Computed values

According to PBEsol, the barium bismuth iodide Ba$_4$BiI$_5$ [Immm, no. 71] has an average electron effective mass of 0.39 m_0.

At the r²SCAN+rVV10 level, a neutral Te vacancy (site 6 of 6) in BeHg2Te3 [P3m1] (36-atom cell) shows a total magnetic moment per cell of 0.000 μ_B and a largest local spin magnetic moment μ$_{spin}$ of 0.000 μ_B.